compound & system & theory & remark & result \\
\hline
RhCl(CO)$_2$(a) → Rh(CO)$_2$(a) + Cl(a) on the Rh(111) surface with a preadsorbed aluminum density of 11.9 atoms/nm² & cell cross-section 1.01 nm^2 & harmonic transition-state theory on r2SCAN+rVV10//rev-vdW-DF2 & the same calculation in rev-vdW-DF2 missed its lab check on clean surfaces' barriers; the search may have missed a lower arrangement of the layer; the slab's lower magnetic state isn't used; may be too fast, as any rise to the separated fragments isn't counted & log10 of the reaction probability per collision from the gas (300 °C) 0.0 \\
the reaction HCOOH* → CHOH* + O* on Mo(321) precovered with 1.2 PhEt per nm² & 1.67 nm² cell, PhEt: ethylbenzene & harmonic transition-state theory on r2SCAN+rVV10//rev-vdW-DF2 & the same calculation in rev-vdW-DF2 missed its lab check on clean surfaces' barriers; any barrier to entering the layer is left out & log10 of the reaction probability per collision from the gas (300 °C, if the layer doesn't block it) 0.0 \\
hfac (hexafluoroacetylacetonate) H-loss step Ir(hfac)(CO)$_2$* → Ir(CF$_3$C(O)CC(CF$_3$)O)(CO)$_2$* + H* on Ir(111) precovered with 11.2 Al per nm² & 1.61 nm² cell, hfac: hexafluoroacetylacetonate & harmonic transition-state theory on r2SCAN+rVV10//rev-vdW-DF2 & the same calculation in rev-vdW-DF2 missed its lab check on clean surfaces' barriers; the surface itself rearranges; the layer rearranges into a higher form than its reference, and a lower one may exist; the search may have missed a lower arrangement of the layer; only an estimate, as no saddle converged; may be too fast, as any rise to the separated fragments isn't counted; further bonds break past the saddle & log10 of the reaction probability per collision from the gas (300 °C) 0.0 \\
HCOOH* dissociation into CHOH* + O* on the Ru(0001) surface at an acac coverage of 2.5 nm⁻² & 1.59 nm² cell, acac: acetylacetonate & harmonic transition-state theory on RPBE//rev-vdW-DF2 & any barrier to entering the layer is left out & log10 of the reaction probability per collision from the gas (300 °C, if the layer doesn't block it) -14.1 \\
SiH$_3$Cl* → SiH$_3$* + Cl*, Co/Si-terminated CoSi(100), 3.2 Me-amd nm⁻² precoverage & 1.56 nm² cell, Me-amd: N,N'-dimethylacetamidinate & harmonic transition-state theory on RPBE//rev-vdW-DF2 & the layer has a lower arrangement that the search missed & log10 of the reaction probability per collision from the gas (300 °C, if the layer doesn't block it) -20.2 \\